First-principles data

Compound	Case	Method	Remark	Result
amorphous InGaZnO4	O atom (bonded to 3 In and 1 Zn at 1.97 to 2.21 Å), defect-free, quenched sample 3	HSE06 on r2SCAN geometries	such values missed their lab check; a learned potential made the glass	oxygen-17 quadrupolar coupling C_Q 3.29 MHz
a-InGaZnO (In:Ga:Zn = 1:3:2)	O atom (bonded to 1 In and 3 Ga at 1.94 to 2.23 Å), quenched, defect-free, sample ID 3	DFT (r2SCAN)	such values missed their lab check; a learned potential made the glass; the sign means little, as η is near 1	oxygen-17 quadrupolar coupling C_Q -1.89 MHz; electric-field-gradient (EFG) asymmetry η 0.93